Formula  Symmetry  Case  Method  Remark  Substitution energy [eV]
Ge2N2O  Cm  P substituting for O, 1 in 6  DFT (PBEsol)  -  4.49
MoNbAs2  No. 164  Sn(As) defect (site 2 of 2), 1-in-16 replacement  DFT (r2SCAN)  -  1.56
ordered Cs0.5Rb0.5InTe2  No. 5  Se(Te) defect (site 2 of 2), 1-in-16 replacement  DFT (PBE)  doubtful: it includes the strain energy of another functional's geometry  -0.36
alpha-WO3  No. 130  Nb(W) defect, 1-in-8 replacement  DFT-LDA  doubtful: it includes the strain energy of another functional's geometry  0.44
MgZnSnGeO6  R3  Ag substituting for Mg, 1 in 4  PW91  doubtful: it includes the strain energy of another functional's geometry  6.72
Ti3C2F  P-4m2  N substituting for C, 1 in 8  PET-OMat-S (machine-learned potential)  -  -2.06
MoCoAl10  R-3  Pt substituting for Co, 1 in 4  MACE-MPA-0 (machine-learned potential)  -  -1.01
AlAuNi2Sb2  No. 160  Pb(Sb) defect (4-fold site), 1-in-8 replacement  DFT (PBEsol)  -  0.84